Computed values

DFT-r2SCAN run on B2 ruthenium monosilicide, W_Si center, 1/16 substitution finished: lattice constant a = 2.933 Å, mean distance from the doped site to its 8 nearest neighbours = 2.570 Å, change in volume per atom = 1.943 %
DFT-PBEsol run on Ir₅Co₉ (space group P3m1), Ni_Ir center (site 5 of 5), doped with 6.67% nickel finished: lattice constant a = 2.602 Å, lattice constant c = 28.41 Å, mean distance from the doped site to its 12 nearest neighbours = 2.567 Å, change in volume per atom = -0.843 %
DFT-r2SCAN run on Pd₇SnGe₂ (space group Fmmm) finished: lattice constant a = 5.696 Å, lattice constant b = 5.698 Å, lattice constant c = 19.97 Å
DFT-PBEsol run on UPd₂Ge₂ (space group I4/mmm) (remark: not the ground state) finished: lattice constant a = 4.097 Å, lattice constant c = 10.46 Å, density = 11.28 g/cm³, mean distance to the nearest neighbour = 2.579 Å, shortest distance between two atoms = 2.389 Å; vs experiment: a = 4.2, c = 10.23 Å (ThCr2Si2 type)
DFT-r2SCAN run on InGa₃Al₂N₆ (space group C2), O_N center (site 1 of 3), 1/18 substitution finished: lattice constant a = 10.13 Å, lattice constant b = 4.564 Å, lattice constant c = 6.422 Å, mean distance from the doped site to its 4 nearest neighbours = 2.039 Å, change in volume per atom = 0.841 %
DFT-r2SCAN run on Nb₄N₅ (space group I4/m), Hf_Nb center, doped with 6.25% hafnium finished: lattice constant a = 6.906 Å, lattice constant c = 4.278 Å, mean distance from the doped site to its 6 nearest neighbours = 2.173 Å, change in volume per atom = 0.737 %
DFT-r2SCAN run on Ga₅P₂As₂Sb (space group C2), In_Ga center (next to 2 As and 2 P), 1/15 substitution finished: lattice constant a = 12.72 Å, lattice constant b = 5.702 Å, lattice constant c = 8.995 Å, mean distance from the doped site to its 4 nearest neighbours = 2.579 Å, change in volume per atom = 1.606 %
DFT-r2SCAN run on PbTi₃O₇ (space group P2₁/m), Ge_Pb center, 1/4 substitution finished: lattice constant a = 6.586 Å, lattice constant b = 3.781 Å, lattice constant c = 10.76 Å, mean distance from the doped site to its 5 nearest neighbours = 2.313 Å, change in volume per atom = -0.997 %